Calculated properties

According to PBEsol, a Mg-for-Sc substitution (site 5 of 5) in Sc5InN5Sb (#156) (substitution level 1/15) has a length of lattice vector a of 3.506 Å, a lattice parameter c of 18.33 Å, a mean distance between the dopant and its 4 nearest neighbours of 2.108 Å and a volume change per atom of 0.116 %.

According to r2SCAN, a neutral missing Si atom (site 2 of 2) in SnSi3O8 (#5) (24 atoms per supercell, pure elements as reference) (remark: doubtful: it includes the strain energy of another functional's geometry) has a ΔEf of 16.79 eV.

At the PBE+D3(BJ) level, an As-for-S substitution (site 1 of 2) in Sn2S2SeTe (#156) (12.5% As doping) shows a length of lattice vector a of 3.810 Å, a lattice parameter c of 11.90 Å, a mean distance between the dopant and its 3 nearest neighbours of 2.694 Å and a volume change per atom of -1.180 %.

At the r2SCAN level, RbCsO2(1 0 0) surface (#44) (4.2 Å slab) shows an E_vac − E_CBM of 0.54 eV.